Calculated properties

Within r²SCAN+rVV10, Al-doped t-HfO2 (P42/nmc, 12.5% cation substitution, 3.12% of O sites vacant for charge compensation, dopants filling successive cation planes normal to the polar-phase c axis) (stress-free, Hf28Al4O62 cell) (remark: not checked against measurements; the tetragonal cell is distorted, and is tetragonal only on average) is found to have a shortest edge of the pseudocubic cell of 5.013 Å, a middle edge of the pseudocubic cell of 5.052 Å and a longest edge of the pseudocubic cell of 5.185 Å.
Within DFT-LDA, cation-anion co-doped m-ZrO2 (P21/c), Ga on 3.12% of cation sites, F on 1.56% of anion sites (stress-free, one quasi-random Zr31GaO63F cell) (remark: not checked against measurements) is found to have a shortest edge of the pseudocubic cell of 5.085 Å, a middle edge of the pseudocubic cell of 5.167 Å and a longest edge of the pseudocubic cell of 5.251 Å.
antipolar orthorhombic (Pbca) HfO2 with Gd on 6.25% of the cation sites and Nb on 6.25% of the cation sites (stress-free, one quasi-random Hf28Gd2Nb2O64 cell) was studied in r2SCAN meta-GGA (remark: not checked against measurements), where its shortest edge of the pseudocubic cell equals 5.025 Å, its middle edge of the pseudocubic cell equals 5.080 Å and its longest edge of the pseudocubic cell equals 5.240 Å.
(Gd, Ta)-codoped t-ZrO2 (P42/nmc) with dopants on 6.25% and 6.25% of cation sites, respectively (stress-free, one quasi-random Zr28Gd2Ta2O64 cell) was studied in r²SCAN+rVV10 (remark: not checked against measurements), where its shortest edge of the pseudocubic cell equals 5.095 Å, its middle edge of the pseudocubic cell equals 5.107 Å and its longest edge of the pseudocubic cell equals 5.212 Å.
monoclinic (P21/c) ZrO2 with Be on 9.38% of the cation sites and compensating vacancies on 4.69% of the O sites (stress-free, one quasi-random Zr29Be3O61 cell) was studied in DFT-LDA (remark: not checked against measurements), where its shortest edge of the pseudocubic cell equals 5.090 Å, its middle edge of the pseudocubic cell equals 5.143 Å and its longest edge of the pseudocubic cell equals 5.256 Å.
antipolar orthorhombic Pbca HfO2 with an indium cation fraction of 12.5% and a compensating oxygen-vacancy concentration of 3.12% of O sites (stress-free, one quasi-random Hf28In4O62 cell) was studied in DFT-LDA (remark: not checked against measurements), where its shortest edge of the pseudocubic cell equals 4.990 Å, its middle edge of the pseudocubic cell equals 5.003 Å and its longest edge of the pseudocubic cell equals 5.187 Å.
La,Ti-codoped t-ZrO2 (P42/nmc) with 6.25% La and 3.12% Ti on the cation sublattice and 1.56% of O sites vacant for charge compensation (stress-free, one quasi-random Zr29La2TiO63 cell) was studied in GGA-PBEsol (remark: not checked against measurements), where its shortest edge of the pseudocubic cell equals 5.108 Å, its middle edge of the pseudocubic cell equals 5.113 Å and its longest edge of the pseudocubic cell equals 5.182 Å.
Within r²SCAN+rVV10, lanthanum-doped tetragonal Hf0.5Zr0.5O2 (P42/nmc), 6.25% of cation sites, with O vacancies on 1.56% (compensating) plus 3.12% (uncompensated) of O sites (stress-free, one quasi-random Hf15Zr15La2O61 cell) (remark: not checked against measurements; the tetragonal cell is distorted, and is tetragonal only on average) is found to have a shortest edge of the pseudocubic cell of 5.106 Å, a middle edge of the pseudocubic cell of 5.112 Å and a longest edge of the pseudocubic cell of 5.192 Å.
ZrO2 in the tetragonal P42/nmc structure with Er replacing 6.25% of the cations, charge-balanced by vacancies on 1.56% of the O sites (clamped to the polar phase's (111) plane at -2% biaxial strain, in its own lowest orientation, one quasi-random Zr30Er2O63 cell) was studied in r2SCAN meta-GGA (remark: not checked against measurements; the tetragonal cell is distorted, and is tetragonal only on average), where its shortest edge of the pseudocubic cell equals 5.094 Å, its middle edge of the pseudocubic cell equals 5.104 Å and its longest edge of the pseudocubic cell equals 5.227 Å.
Within r2SCAN meta-GGA, Ge-doped m-HfO2 (P21/c), 18.8 cat% Ge (stress-free, one quasi-random Hf26Ge6O64 cell) (remark: not checked against measurements; the monoclinic phase is strongly distorted) is found to have a shortest edge of the pseudocubic cell of 5.053 Å, a middle edge of the pseudocubic cell of 5.063 Å and a longest edge of the pseudocubic cell of 5.357 Å.
monoclinic (P21/c) HfO2 with Mn on 6.25% of the cation sites and compensating vacancies on 3.12% of the O sites (stress-free, one quasi-random Hf30Mn2O62 cell) was studied in r2SCAN meta-GGA (remark: not checked against measurements), where its shortest edge of the pseudocubic cell equals 5.123 Å, its middle edge of the pseudocubic cell equals 5.158 Å and its longest edge of the pseudocubic cell equals 5.302 Å.
monoclinic (P21/c) Hf0.5Zr0.5O2 with Be on 3.12% of the cation sites and compensating vacancies on 1.56% of the O sites (clamped to the polar phase's (111) plane at 0% biaxial strain, in its own lowest orientation, one quasi-random Zr16Hf15BeO63 cell) was studied in DFT-LDA (remark: not checked against measurements; the monoclinic phase is strongly distorted), where its shortest edge of the pseudocubic cell equals 5.044 Å, its middle edge of the pseudocubic cell equals 5.117 Å and its longest edge of the pseudocubic cell equals 5.303 Å.